{"formula": "TiN(111) with θ(O) = 1 at the next N sites and θ(H) = 1/3 on top of the O", "case": "reaction O-H* + Ru(C6H6)(chd) → O-Ru(chd)(C6H6·H)* (Ru(C6H6)(chd) = (benzene)(1,3-cyclohexadiene)ruthenium), 0.93 nm² of surface per supercell", "xc": "RPBE//r2SCAN+rVV10", "remark": "r2SCAN+rVV10 missed its lab check on barriers", "activation barrier (from the adsorbed state) [eV]": 2.49, "transition-state energy (relative to the separated reactants) [eV]": 2.68}
{"formula": "α-cristobalite SiO2(101) with 4.9 OCH3 per nm²", "case": "reaction RuO4 → RuO4* (with its Ru=O added across a bond of the surface's Si, which opens), 1.63 nm² cell", "xc": "HSE06-D3(BJ)//r2SCAN+rVV10", "remark": "r2SCAN+rVV10 missed its lab check on barriers", "activation barrier (from the adsorbed state) [eV]": 2.18, "transition-state energy (relative to the separated reactants) [eV]": 1.68}